Computed values

We ran HSEsol on the (010) surface of Ta3Nb2Fe [Cmmm] (13.5 Å film) (remark: doubtful: it includes the strain energy of another functional's geometry) and found that its surface energy per unit area is 2.67 J/m².